Simulation summary

compound  system  functional  remark  log10 of the relative uptake rate on Co(0001) versus SiOCH at 250 °C  log10 of the relative uptake rate on Co(0001) versus SiOCH at 350 °C
bare Co(0001) surface versus a methylated amorphous SiO₂ surface used to model SiOCH, with 2.8 Si-CH₃ and 1.4 OH per nm²  initial uptake of bis(ethylcyclopentadienyl)ruthenium after the inhibitor aniline (100 Pa; a layer with a one-molecule gap in each cell wherever it stays), precursor partial pressure 10 Pa  transition-state theory on r²SCAN+rVV10 (no better than guessing on published processes)  this method missed its lab check on sticking probabilities; first steps on ideal surfaces, not a film's selectivity; one patch of a glass that a learned potential made; the slab may have a lower form; this approach missed its lab check on selectivity; uptake on Co(0001) may be too high; uptake on SiOCH is rough  18.6  15.5